TlAsO4 (I41/a, No. 88) was studied in r2SCAN+rVV10, where its theoretical minimum direct energy gap equals 0.85 eV.

Within HSE06, CaBi2Te4 (R-3m) is found to have a theoretical minimum direct energy gap of 1.25 eV.